Computed values

[DFT-r2SCAN] Gd2IrO5 [C2/m]: D_calc = 8.77 g cm⁻³, decomposition energy ΔEd (compound minus competing phases) = 35 meV per atom, cohesive energy (E_coh) = 6.34 eV per atom, DOS at the Fermi level = 0.07 per eV per atom
[DFT-r2SCAN] MgMn2Se3 [P6_3/mcm, hexagonal]: D_calc = 5.11 g cm⁻³, decomposition energy ΔEd (compound minus competing phases) = 30 meV per atom, cohesive energy (E_coh) = 3.71 eV per atom
[DFT-r2SCAN] Ir2O3F [P-1, triclinic]: D_calc = 11.33 g cm⁻³, decomposition energy ΔEd (compound minus competing phases) = 67 meV per atom, DOS at the Fermi level = 0.34 per eV per atom
[DFT-r2SCAN] ThCo2 [P42/mmc]: D_calc = 10.46 g cm⁻³, cohesive energy (E_coh) = 5.20 eV per atom, DOS at the Fermi level = 0.639 per eV per atom
[DFT-r2SCAN] Zn2(SeO3)(SeO4) [P1, triclinic]: D_calc = 4.28 g cm⁻³, decomposition energy ΔEd (compound minus competing phases) = 48 meV per atom, cohesive energy (E_coh) = 3.59 eV per atom
[DFT-r2SCAN] Y3WN5 [P2_1/m, monoclinic]: D_calc = 6.41 g cm⁻³, decomposition energy ΔEd (compound minus competing phases) = 7 meV per atom, cohesive energy (E_coh) = 6.46 eV per atom
[DFT-r2SCAN] Ba3Zn3N4 [P1, triclinic], non-spin-polarized: D_calc = 5.16 g cm⁻³, cohesive energy (E_coh) = 3.38 eV per atom
[r²SCAN+U+rVV10] Ni2SnO5 [Cc]: D_calc = 6.37 g cm⁻³, decomposition energy ΔEd (compound minus competing phases) = 180 meV per atom, DOS at the Fermi level = 0.09 per eV per atom
[DFT-r2SCAN] CuSiO [C2, monoclinic]: D_calc = 4.15 g cm⁻³, decomposition energy ΔEd (compound minus competing phases) = 112 meV per atom, cohesive energy (E_coh) = 5.23 eV per atom, DOS at the Fermi level = 0.18 per eV per atom
[r²SCAN+rVV10] Ca3Al2As4 [C2/c]: D_calc = 3.66 g cm⁻³, decomposition energy ΔEd (compound minus competing phases) = -23 meV per atom, cohesive energy (E_coh) = 4.08 eV per atom; vs measured: density 3.71 g/cm³ (X-ray density, X-ray diffraction)
[DFT-r2SCAN] Sc3Ge2 [Pmma, orthorhombic]: D_calc = 4.64 g cm⁻³, decomposition energy ΔEd (compound minus competing phases) = 76 meV per atom, cohesive energy (E_coh) = 4.82 eV per atom, DOS at the Fermi level = 0.55 per eV per atom
[DFT-r2SCAN] ZnHfN [P4/nmm, tetragonal]: D_calc = 11.49 g cm⁻³, decomposition energy ΔEd (compound minus competing phases) = 63 meV per atom, cohesive energy (E_coh) = 5.42 eV per atom, DOS at the Fermi level = 0.27 per eV per atom
[DFT-r2SCAN] Ru3Pd [P6_3/mmc, hexagonal]: D_calc = 12.33 g cm⁻³, decomposition energy ΔEd (compound minus competing phases) = 213 meV per atom, cohesive energy (E_coh) = 5.53 eV per atom, DOS at the Fermi level = 1.05 per eV per atom
[DFT-r2SCAN] AuInGa2O6 [Cm, monoclinic]: D_calc = 7.32 g cm⁻³, decomposition energy ΔEd (compound minus competing phases) = 172 meV per atom, cohesive energy (E_coh) = 4.24 eV per atom
[r²SCAN+U] Ca4TiO5 [Cmcm, orthorhombic]: D_calc = 3.67 g cm⁻³, decomposition energy ΔEd (compound minus competing phases) = 94 meV per atom
[r²SCAN+U+rVV10] Zn2Sn2O5 [Cmcm], no spin: D_calc = 6.44 g cm⁻³
[r²SCAN+U] Ru2VO4F2 [Cmmm, orthorhombic]: D_calc = 5.98 g cm⁻³, decomposition energy ΔEd (compound minus competing phases) = 104 meV per atom, DOS at the Fermi level = 0.26 per eV per atom
[DFT-r2SCAN] HfFeSi3 [Pnma]: D_calc = 7.55 g cm⁻³, cohesive energy (E_coh) = 5.43 eV per atom, DOS at the Fermi level = 0.118 per eV per atom
[DFT-r2SCAN] Mn22CoB6 [C2, monoclinic]: D_calc = 6.87 g cm⁻³, decomposition energy ΔEd (compound minus competing phases) = 59 meV per atom, cohesive energy (E_coh) = 4.05 eV per atom, DOS at the Fermi level = 0.46 per eV per atom
[DFT-r2SCAN] In2AlN2 [P2_1, monoclinic], non-spin-polarized: D_calc = 5.83 g cm⁻³, cohesive energy (E_coh) = 4.24 eV per atom, DOS at the Fermi level = 0.085 per eV per atom
[HSE06+D3] Sn2MoO4 [P21/c]: D_calc = 6.32 g cm⁻³
[DFT-r2SCAN] MgSnO3 (magnesium metastannate) [C2/m, monoclinic], non-spin-polarized: D_calc = 5.18 g cm⁻³, cohesive energy (E_coh) = 4.94 eV per atom
[DFT-r2SCAN] Sc5Ge2 [Pmc2_1, orthorhombic]: D_calc = 4.02 g cm⁻³, decomposition energy ΔEd (compound minus competing phases) = 68 meV per atom, cohesive energy (E_coh) = 4.62 eV per atom, DOS at the Fermi level = 0.59 per eV per atom
[r²SCAN+rVV10] BiScO2 [P-1, triclinic]: D_calc = 6.34 g cm⁻³, decomposition energy ΔEd (compound minus competing phases) = 102 meV per atom, cohesive energy (E_coh) = 5.74 eV per atom, DOS at the Fermi level = 0.08 per eV per atom